Calculated properties

At the HISS level, substitutional N at the O site in low-density amorphous InGaZnO4 (ρ = 5.53 g/cm³) (O site originally coordinated by Ga (1.85 Å) and two Zn (1.87 and 1.97 Å)) (remark: a learned potential made the glass; not checked against measurements, and a related check on crystals missed; a single hole may be bound too weakly; one site in one model) shows an effective two-electron correlation energy (U_eff) of 1.30 eV.